crystal, symmetry, case, theory, remark, formation energy [eV]
RuIn2, P4/mmm, "neutral Ru-on-In antisite, 24-atom cell, In-rich", PBEsol, -, 2.31
N5 Nb7 Ta1, "Amm2, no. 38", "neutral Nb monovacancy (VNb) (site 3 of 4), 26-atom cell, from the pure elements", HSE06, doubtful: it includes the strain energy of another functional's geometry, 2.28